First-principles data

We ran r2SCAN meta-GGA on a (010)-oriented orthorhombic BiInSe3 surface in Pnma, #62 (4.1 Å thick) and found that its calculated direct band gap is 1.850 eV.

We ran optB88-vdW on the (110) surface of La2RuPd in Fm-3m (7.5 Å film) and found that its work function is 3.4 eV.

We ran MS1 on Ta_Nb^0 in rhombohedral Ta6Nb in R-3, #148 (35 atoms per supercell) and found that its density of states within about 0.4 eV of the Fermi energy is 1.352 states/eV per atom.

We ran BEEF-vdW on monoclinic HfZrTiNi4As3P in Pm, #6 (remark: doubtful: the average over energy may be far from the value at the Fermi level itself, and can even change the other way) and found that its density of states within about 0.4 eV of the Fermi energy is 0.417 states/eV per atom.

We ran DFT (PBEsol) on Fe_Al (next to 2 As and 2 P) in triclinic In6Al2P5As3 in P1, #1 (1 of 4 replaced) (remark: doubtful: the moment doesn't fit the electron count, so bands are partly filled on this k-mesh) and found that its calculated electronic gap between occupied and empty levels is 0.000 eV.

We ran r2SCAN meta-GGA on the (100) surface of HgZn4STe4 in Imm2 (4.3 Å film) and found that its calculated energy band gap is 2.5 eV.

We ran HSE06 hybrid DFT on Pt2Al3 in P-3m1 and found that its density of states within about 0.4 eV of the Fermi energy is 0.154 states/eV per atom.

When Cl_Se in tetragonal Pd5HgSe in P4/mmm, #123 (1 of 4 replaced) is calculated with PET-OMAD-S (machine-learned potential), the energy of substitution is 1.9 eV.

When S substituting for C (site 1 of 2) in Si6C in R3m (1 in 8) is calculated with r2SCAN meta-GGA, the a-axis lattice constant is 3.685 Å, the cell parameter along the c axis is 63.17 Å, the average distance from the dopant site to its 4 nearest neighbors is 2.662 Å and the relative change in volume per atom is 2.129 %.

We ran r2SCAN meta-GGA on Cl_S in monoclinic TiSn3S4Te4 in C2/m, #12 (1 of 12 replaced) and found that its a-axis lattice constant is 13.01 Å, its lattice constant b is 8.499 Å, its cell parameter along the c axis is 7.354 Å, its average distance from the dopant site to its 3 nearest neighbors is 2.795 Å and its relative change in volume per atom is 0.768 %.

When Vac_I^0 in monoclinic Rb2ThCl2I4 in C2/m, #12 (36 atoms per supercell) is calculated with r2SCAN+rVV10, the total spin moment ms of the cell is 1 μB and the highest spin moment of any atom is 0.345 μB.

When C_N (site 2 of 4) in orthorhombic Sc5InN6 in Pmmm, #47 (1 of 12 replaced) is calculated with r2SCAN meta-GGA, the a-axis lattice constant is 3.219 Å, the lattice constant b is 4.522 Å, the cell parameter along the c axis is 9.653 Å, the average distance from the dopant site to its 6 nearest neighbors is 2.282 Å and the relative change in volume per atom is 0.990 %.